Calculated properties

Within HISS + one-dimensional multiphonon theory with HSE06 coupling, interstitial H next to interstitial N in monoclinic HfO2 (space group P21/c) (net spin 0 μB at charge +2 and 1 μB at charge +1, in a metastable form at charge +1) (remark: one charge is never the lowest (negative U); from an extrapolated curve; near or past the s-wave limit, so it only shows fast capture; such values missed their lab check badly, and real capture can be far faster) is found to have a direct multiphonon electron capture cross-section at room temperature, charge state +2 of 1.8e-13 cm².